DFT results

crystal, system, theory, remark, core-level Ta 4f7/2 binding-energy shift (relative to the substrate's own line) [eV]
clean cubic TaN(100) in a distorted geometry, "surface Ta atom (bonded to 5 N, and to O of the adsorbate; 0.6 Å below the adsorbate-free surface's top heavy atom) beside reacted CO (turned into CNO (with N from the slab, on Ta)), surface coverage 0.65 nm⁻²", RPBE ΔSCF on r2SCAN+rVV10 geometries, "its lab check passed, but had no case like this; the thin slab distorts; the surface is metastable, as it has a lower form; includes a rearrangement of the slab; the slab is probably too thin, so it may be 0.4 eV off; other products may be lower", -0.08